DFT results

r²SCAN+rVV10 run on NaZnN (I4/mmm, No. 139) finished: weighted surface energy of the Wulff shape = 0.44 J/m2, largest {hkl} Wulff area fraction = 70 %, flatness of the equilibrium crystal shape = 1, Wulff shape elongation = 1.24, sphericity of the equilibrium crystal shape = 0.82, ΔE_f (5 nm particle) = -0.063 eV atom⁻¹
r2SCAN run on ordered BeGe0.4Si0.6N2 (C222, No. 21), (501) surface finished: surface energy = 2.53 J/m2
PBEsol run on Mo3Ni20B6 (Fm-3m, No. 225), (110) surface, NM calculation finished: surface energy = 2.81 J/m2
r²SCAN+rVV10 run on Cs8(SH)4(SeH)3F (Pm, No. 6), NM calculation finished: formation energy from the elements = -1.08 eV atom⁻¹
r2SCAN run on RuSi14H12 (P3, No. 143), NM calculation finished: crystallographic density D_x = 2.03 g/cm³, atomisation energy per atom = 3.62 eV atom⁻¹
r2SCAN run on MnCo3B2 (Fmm2, No. 42), (130) surface finished: surface energy = 2.73 J/m2
r2SCAN run on CoNi3Al4 (Im-3m), neutral Co vacancy finished: net magnetic moment of the vacancy supercell relative to the pristine supercell = -2.02 Bohr magnetons
r²SCAN+U run on Tl2Ca11Co3(SeO3)16 (C2, No. 5) (remark: the magnetic order is undecided) finished: net magnetization = 0.11 μB per atom
r2SCAN run on LiMgPdSn-type MnCoNiGa finished: modulus of rigidity (G) = 96 GPa, Young modulus = 244 GPa
HSE06+D3 run on BiTi6S13Br (R3) finished: net magnetization = 0.00 μB per atom
r2SCAN run on Sr3Ca3RhPd2 (P-6, No. 174) finished: modulus of rigidity (G) = 17 GPa, Young modulus = 44 GPa
HSE06 run on Ni3GaSb (Pnma, No. 62) finished: formation energy from the elements = -0.35 eV atom⁻¹